DFT results

CuAu-ordered CuInS2 (P-4m2) (+1.6% biaxial strain in the (001) plane, other dimensions held) was studied in GW (G0W0 from HSE06), where its computed band gap equals 0.9 eV. Experimentally, unstrained CuInS2 (chalcopyrite, I-42d) has a band gap of 1.5 eV. Within DFT (PBEsol), kyanite (Al2SiO5) (P-1) (under uniaxial strain of +3% in the [010] direction) is found to have a computed band gap of 5.4 eV. In the lab, unstrained Al2SiO5 (kyanite, P-1) shows a band gap of 9.4 eV (300 K, normal-incidence specular reflectance).